Computed values

trigonal Mg(OH)Br [No. 164] / r2SCAN+rVV10 / density: 3.48 g cm⁻³ / energy relative to competing phases: 155 meV/atom / cohesive energy: 3.83 eV atom⁻¹
rhombohedral Mn$_{3}$FeSi$_{4}$ [No. 146], (2$\bar{1}$$\bar{1}$3) facet / r2SCAN / surface formation energy: 2.02 J m-2
tetragonal Be$_{3}$P$_{2}$ [No. 132] / r2SCAN / formation energy: -0.28 eV atom⁻¹
tetragonal Be$_{2}$SiC$_{2}$ [No. 115] / r2SCAN / calculated electronic band gap: 1.09 eV
CoRu3B6 [P3m1] / PBEsol / density: 7.98 g cm⁻³ / energy relative to competing phases: 44 meV/atom / density of states at the Fermi energy: 0.15 per eV per atom
monoclinic ordered K$_{0.75}$Li$_{0.25}$Si [No. 14] / r2SCAN / formation energy: -0.17 eV atom⁻¹
cubic BaPd$_{3}$Hf$_{4}$O$_{12}$ [No. 204] / the Bethe-Salpeter equation (on r2SCAN's bands) / BSE-calculated electron–hole binding energy of the lowest-lying spin-singlet exciton: 1.052 eV / E(first bright exciton) − E(S$_{1}$): 848 meV / energy difference ΔE between the first non-dark singlet state and the lowest singlet state: 848 meV / total oscillator strength of the lowest bright exciton: 0.20 per nm³ / oscillator strength of the first bright exciton along its strongest polarization direction: 0.2 per nm³ / singlet–triplet energy gap ΔE$_{ST}$: 521.3 meV
tetragonal BeMoO$_{4}$ [No. 82] / DD-r2SCANH with spin-orbit coupling / DD-r²SCANH E$_{g}$(min. direct) − E$_{g}$(fundamental): 0.18 eV